Computed values

tetragonal Ti2Ra3O7 (I4/mmm) by r2SCAN with spin–orbit coupling => hole-band spin splitting 0.00 meV, valence-band spin-splitting coefficient α 0.00 eV Å, SOC-induced conduction-band spin splitting 0.00 meV, coefficient α of the linear-in-k spin splitting in the conduction band 0.00 eV Å
cubic RuTiSr2O6 (Fm-3m) by r2SCAN meta-GGA => volume dependence of the magnetic moment, ∂ln m/∂ln V 0.24, bulk modulus under hydrostatic loading 192 GPa